crystal	space group	method	computed VBM–CBM gap [eV]
Mn1 S1 Te1	F-43m	hybrid DFT (HSE06)	0.4